ordered In$_{0.5}$Ga$_{0.5}$Se, two-dimensional (2D) nanosheet
functional: DFT-PBEsol
nearest-neighbor distance averaged over all atoms: 2.492 Å
thickness t measured between outermost atomic centres: 5.075 Å
lattice parameter a: 6.692 Å
mean nearest-neighbour (NN) distance of indium for a coordination number of 4: 2.636 Å
mean nearest-neighbour (NN) distance of gallium for a coordination number of 4: 2.494 Å

L12 HfRh$_3$
functional: DFT-PBE
electronic DOS in a window of about ±0.4 eV centered on the Fermi energy: 0.909 states/eV per atom

H$_4$MgCdO$_4$ in C2/m
functional: PBE+D3(BJ)
total (electronic + ionic) dielectric constant: 9

Zr2TiSSe5 in Cm, sheet, 1 layer
functional: PBE+D3(BJ)
ΔE$_f$: -1.2 eV atom⁻¹

InBiGaAlSb4 in I-4
functional: DFT (LDA)
atomic volume: 33 Å^3/atom

Al3N2As in Imm2, (100) surface, 4.9 Å film
functional: DFT-PBE
electron affinity (EA): 4.1 eV

half-Heusler titanium cobalt antimonide
functional: DFT-r2SCAN
computed E$_{gap}$: 1.2 eV

MoSSe in P-3m1, sheet, 2 layers
functional: vdW-DF-cx
remark: doubtful
valence band maximum below the vacuum level: 5.8 eV

HfTiGe$_2$Si$_2$ in F222
functional: DFT-PBEsol
electronic DOS in a window of about ±0.4 eV centered on the Fermi energy: 0.337 states/eV per atom

CuAlSe2 in Amm2, Si substituting for Al, 1 in 9
functional: DFT (LDA)
electronic DOS in a window of about ±0.4 eV centered on the Fermi energy: 0.205 states/eV per atom

HfSnSi$_2$O$_8$ in Cmm2, neutral O-site vacancy (site 3 of 4), supercell size: 24 atoms
functional: DFT-PBE
computed largest gap near E$_F$: 2.259 eV
computed HOMO-LUMO energy gap ΔE$_{HL}$: 2.259 eV

GaAl$_4$As$_3$Sb$_2$ in Cm, neutral As on the Al site (next to 2 As and 2 Sb), 30 atoms per supercell, pure elements as reference
functional: DFT-PBEsol
defect formation energy: 1.7 eV

In$_2$GaAlO$_6$ in P$\bar{6}$m2, P-for-O substitution (next to 3 Al), site fraction 1/18
functional: DFT-PBE
lattice parameter a: 3.413 Å
unit-cell edge length c: 12.06 Å
doped-site bond distance d$_{avg}$, averaged over the 3 nearest neighbours: 2.284 Å
relative change in mean atomic volume: 4.561 %

ScGe$_2$SbTe$_5$ in P3m1
functional: rVV10
lattice parameter a: 4.285 Å
unit-cell edge length c: 17.28 Å

rock salt magnesium telluride
functional: DFT-r2SCAN
lattice parameter a: 5.949 Å
ρ: 4.792 g/cm³
nearest-neighbor distance averaged over all atoms: 2.975 Å
shortest nearest-neighbor distance: 2.975 Å
experiment: MgTe (wurtzite, P63mc): density = 3.85 g/cm³

GeBi$_2$Te$_4$ in R$\bar{3}$m, Al-for-Ge substitution, site fraction 1/4
functional: rev-vdW-DF2
computed largest gap near E$_F$: 0.285 eV
computed HOMO-LUMO energy gap ΔE$_{HL}$: 0.000 eV
experiment: undoped GeBi2Te4 (R-3m): band gap = 0.18 eV

CaSiGe in R3m, (11-20) surface, 11.7 Å film
functional: r2SCAN+D3(BJ)
electronic DOS in a window of about ±0.2 eV centered on the Fermi energy: 0.234 states/eV per atom

magnesium metasilicate (MgSiO$_3$) in C2/m, (001) surface plane, 5.6 Å slab
functional: PBE+D3(BJ)
remark: doubtful: it includes the strain energy of another functional's geometry
γ$_{surf}$: 1.7 J m⁻²

BaMg2P2 in P-3m1, (11-20) surface, 8.8 Å film
functional: PBE0@PBE
valence band maximum below the vacuum level: 4.9 eV

PtZnGa2Al2 in R3m, neutral Pt-on-Ga antisite (4-fold site), 24-atom cell, from the pure elements
functional: DFT-PBE
remark: doubtful: it includes the strain energy of another functional's geometry
defect formation energy: -0.7 eV

Sc2InGaO6 in R3, Cd substituting for Ga, 1 in 4
functional: DFT (LDA)
total spin magnetic moment of the cell: 1 μB
max. atomic spin moment m$_s$: 0.123 μB

CsKTl$_2$O$_2$ in P$\bar{1}$
functional: MACE-MPA-0 (machine-learned potential)
Voigt–Reuss–Hill shear modulus: 9.22 GPa
VRH Young's modulus: 23.63 GPa
maximum zone-centre vibrational frequency of the computational cell: 319.7 cm-1
formation energy referenced to the C2/m phases of KTlO and CsTlO: 14.35 meV atom⁻¹
Hill-averaged Poisson ratio: 0.282
longitudinal wave speed c$_L$ in a polycrystal: 2.204 km/s

magnesium orthosilicate (Mg$_2$SiO$_4$) in Pbam, neutral O-site vacancy (3-fold site), 28 atoms per supercell, pure elements as reference
functional: MACE-MPA-0+D3(BJ) (machine-learned potential)
defect formation energy: 7.6 eV

cobalt diphosphide (CoP$_2$) in P2$_1$/c, (001) surface plane, 10.2 Å slab
functional: DFT-PBE
work function φ: 5.1 eV